When HfZr2S6 (P-3m1) is calculated with rev-vdW-DF2, the ΔEf is -1.72 eV/atom.

When FeCoB2 (Pmc21) is calculated with DFT (PBEsol), the ΔEf is -0.43 eV/atom.

We ran RPBE on FeCo₂Ni (Pmm2, No. 25) (remark: doubtful: it includes the strain energy of another functional's geometry) and found that its ΔEf is -0.02 eV/atom.

When HfZrO₄ (Pc, No. 7) is calculated with SevenNet-l3i5 (machine-learned potential), the ΔEf is -3.42 eV/atom.

We ran DFT (PBE) on TiW₂NbO₈ (Pmmm, No. 47) (remark: doubtful: it includes the strain energy of another functional's geometry) and found that its ΔEf is -2.25 eV/atom.

When TiRuNi₂Si₈ (Cmmm, No. 65) is calculated with revPBE (remark: doubtful: it includes the strain energy of another functional's geometry), the ΔEf is -0.24 eV/atom.

When CdSc₂O₄ (R3m, No. 160) is calculated with DFT (PBE) (remark: doubtful: it includes the strain energy of another functional's geometry), the ΔEf is -2.73 eV/atom.

When Hf₂Zr₂Se₅Te₃ (Pm, No. 6) is calculated with DFT-LDA (remark: doubtful: it includes the strain energy of another functional's geometry), the ΔEf is -1.16 eV/atom.

When WMoO₄ (P4̄2₁m, No. 113) is calculated with DFT (PBE), the ΔEf is -1.91 eV/atom.

We ran r2SCAN meta-GGA on Ca₂InTaO₆ (I4/m, No. 87) and found that its ΔEf is -2.94 eV/atom.

When Co₂NiPt₂CuAl₆ (Pmm2, No. 25) is calculated with r2SCAN meta-GGA (remark: doubtful: it includes the strain energy of another functional's geometry), the ΔEf is -0.67 eV/atom.

When TiNb₂N₃ (P3̄m1, No. 164) is calculated with PET-OMat-S (machine-learned potential), the ΔEf is -1.21 eV/atom.

We ran DFT (PBE) on Mg₃Hg₂ZnS₆ (P3m1, No. 156) and found that its ΔEf is -0.87 eV/atom.

We ran MACE-MPA-0+D3(BJ) (machine-learned potential) on Mg₂LaTaO₆ (C2/m, No. 12) and found that its ΔEf is -3.06 eV/atom.

We ran DFT-LDA on CdSn₂ZnO₄ (P4mm, No. 99) (remark: doubtful: it includes the strain energy of another functional's geometry) and found that its ΔEf is -1.34 eV/atom.

We ran PET-OMat-S (machine-learned potential) on SnSi₅C₃Ge₃ (P3m1, No. 156) and found that its ΔEf is 0.17 eV/atom.

Experiment gives Al2SiO5 (phase not stated) a formation enthalpy of -2590.3 kJ/mol (298 K). When Al₂SiO₅ (C2/c, No. 15) is calculated with DFT (PBEsol) (remark: doubtful: it includes the strain energy of another functional's geometry), the ΔEf is -3.00 eV/atom.

When La₂Au₄AgSn (R3̄m, No. 166) is calculated with MACE-MPA-0 (machine-learned potential), the ΔEf is -0.67 eV/atom.

Experiment gives MgSO4 (Cmcm) a formation enthalpy of -1284.9 kJ/mol, or -2.2195 eV/atom (298 K). We ran DFT (PBEsol) on MgSO₄ (Cmcm, No. 63) and found that its ΔEf is -2.05 eV/atom.

We ran r2SCAN meta-GGA on TiSiC₂ (R3m, No. 160) and found that its ΔEf is -0.23 eV/atom.

When RbCu₄S₃ (P4/mmm, No. 123) is calculated with TPSS (remark: doubtful: it includes the strain energy of another functional's geometry), the ΔEf is -0.36 eV/atom.

When PbGe₄STe₄ (R3m, No. 160) is calculated with DFT (PBE) (remark: doubtful: it includes the strain energy of another functional's geometry), the ΔEf is -0.22 eV/atom.

We ran AM05 on ThRu₂Si₂ (I4/mmm, No. 139) and found that its ΔEf is -0.97 eV/atom.

When Ba₃SnTa₂O₉ (P6₃/mmc, No. 194) is calculated with r2SCAN meta-GGA, the ΔEf is -2.96 eV/atom.

We ran DFT (PBE) on B₅N₂Sb₃ (Imm2, No. 44) and found that its ΔEf is 0.52 eV/atom.

When Al₄PAsSb₂ (I4̄, No. 82) is calculated with WC, the ΔEf is -0.31 eV/atom.

When Sn₃P₄ (P6₃/m, No. 176) is calculated with DFT (PBEsol) (remark: doubtful: it includes the strain energy of another functional's geometry), the ΔEf is 0.28 eV/atom.

When InGaSeTe (R3m) is calculated with PET-OMAD-S+D3(BJ) (machine-learned potential), the ΔEf is -0.29 eV/atom.

We ran DFT (PBE) on PtCoSi (P6₃/mmc, No. 194) and found that its ΔEf is -0.39 eV/atom.

We ran RPBE+D4+SOC on Hg₂Cd₄Se₃Te₃ (P3m1, No. 156) and found that its ΔEf is -0.26 eV/atom.

We ran DFT (PBE) on W2SSe3 (P3m1) (remark: doubtful: it includes the strain energy of another functional's geometry) and found that its ΔEf is -0.59 eV/atom.

When Na₂PbSnO₄ (P6̄m2, No. 187) is calculated with DFT (PBEsol) (remark: doubtful: it includes the strain energy of another functional's geometry), the ΔEf is -1.38 eV/atom.